Calculated properties

Compound  Symmetry  Case  observed  Theory  Remark  Calculated band-gap energy [eV]
HgCdZn2Te4  P-4m2  -  -  mBJ  -  1.42
InTeS  Cmcm  at 4.5 GPa  -  TM  -  0.00
SrPdF6  Fm-3m  -  -  PBEsol+DMFT  -  2.92
Mg4GeSe5  I4/m  -  -  DFT-HSE06  doubtful: the cell's symmetry or starting geometry may have kept it from a lower structure  1.59
B31 nickel monosilicide  -  +2.25% uniaxial strain along [010], other dimensions held  unstrained NiSi (Pnma): band gap 0 eV (metallic, no gap)  rev-vdW-DF2  -  0.00
La2O2ClBr  P4mm  -  -  DFT-PBEsol  -  3.79
Ni5Al3  Cmmm  +2% biaxial strain in the (100) plane, other dimensions held  -  DFT-PBEsol  -  0.00
La6Sn2ON  Fm-3m  -  -  BEEF-vdW  -  0.00
Mo2WSi6  C222  -  -  rSCAN  doubtful: the gap is so narrow that the bands may be crossed or inverted  0.04
β-nickel monoaluminide  -  -  band gap 0 eV (CsCl structure, metallic, no gap)  MS-PBEl  -  0.00
LiSeO3F  C2/m  -  -  PBEsol0  -  6.63
Li4HF3  Pm-3m  +1.5% shear strain between [110] and [001]  -  r2SCAN+D4  -  7.91
In2GaAl2P5  I-4m2  -  -  DD-r2SCANH+SOC  -  2.37
Cd2Hg2SeTe3  R3m  -  -  TASK  -  0.33
Cs2Na3LiF6  C2  -  -  DFT-HSE06  -  8.12
GaAl5SbAs5  P3m1  -  -  TPSSh  -  0.89
Nb2Ru  I4/mcm  -  -  DFT (LDA)  -  0.00
MgCd2Zn2O5  R3m  -  -  r2SCAN0  -  2.72
TeSeO6  R-3  -1.2% uniaxial strain along [0001]  -  GW (G0W0@HSE06)  -  3.37
Li2Ta2SeS3  P3m1  +0.75% uniaxial strain along [1-100]  -  AM05  -  0.68
SrCaO2  R-3m  -  -  PBEsol+D3(BJ)  -  3.25
CaIn2As2  R-3m  -  -  DFT-HSE06  -  0.37
Ba3Mg2CdO6  C2  -  -  WC  -  2.48
In2GaAl3As6  P31m  -  -  DSH  -  1.77